With r2SCAN, we obtain for Co4Sb4Te3S (space group P1) a volume of 20.0 Å³ per atom.
Calculations on the Bi_Mn defect in Sr2MnTe2F2 (space group P-4m2, no. 115) (on 1 of 4 sublattice sites) with HSE06 yield a computed widest gap near the Fermi level of 1.445 eV, a computed gap between filled and empty levels of 0.027 eV, a net spin moment of the cell of 4 μB and a largest spin moment on one atom of 4.600 μB.
Calculations on the (010) surface of Au3GaSn (space group P21/m, no. 11) (6.3 Å thick film) with r2SCAN+SOC yield a work function of 4.63 eV.
Calculations on MgIrPtZn (space group F-43m, no. 216) with HSE06 yield a density of states within about 0.4 eV of the Fermi level of 0.233 states/eV per atom.
With r2SCAN, we obtain for ScFeIn5 (space group Pmmm) a lattice constant a of 4.537 Å, a lattice constant b of 4.543 Å and a lattice constant c of 7.382 Å.
With r2SCAN+rVV10, we obtain for WMo2S3Te3 (space group Cm, no. 8) a volume of 21.5 Å³ per atom.
With PBEsol, we obtain for Pt6GaAl (space group P4/mmm, no. 123) a reflectance at 589 nm of 61.24 %, a refractive index at 589 nm of 4.936, an extinction coefficient at 589 nm of 3.962, a refractive index at 193 nm of 1.846 and an extinction coefficient at 193 nm of 1.609.
With TM, we obtain for the (11-20) surface of TiPdGe (space group P63mc, no. 186) (8.4 Å thick film) (remark: doubtful: it includes the strain energy of another functional's geometry) a surface energy of 2.05 J/m².